Simulation summary

MgAl2Sb2Se4 (P-3m1) / HSE06 / calculated least direct gap: 0.95 eV
huntite-type TmAl3(BO3)4 / r2SCAN / electronic permittivity: 3.07 / lowest optical vibration at Γ: 76 cm⁻¹ / highest vibration at Γ, with the longitudinal shift: 1471 cm⁻¹
intermetallic Ta3W2Ir (P-3m1) / r2SCAN / volume: 16.5 Å³/atom
lithium titanium nitride Li5TiN3 (I-4m2) / r2SCAN / calculated band gap: 0.22 eV
lutetium scandium lead telluride Lu3ScPb2Te2 (R3m) / r2SCAN / volume: 28.3 Å³/atom
bismuth chloride BiCl3 (Pnma) / r2SCAN+D4, averaged at 300 K / mean hole mass: 2.40 mₑ
CsBiP2Se6 (P21) / r2SCAN+rVV10 / calculated band gap: 2.18 eV
lithium copper phosphide Li3Cu2P2 (P3m1) / r2SCAN, for the best-conducting or the mean polarisation (remark: above a zero of ε1 at 1.96 eV that is too damped to count) / energy of the lowest plasmon for the best-conducting or the mean polarisation: 16.18 eV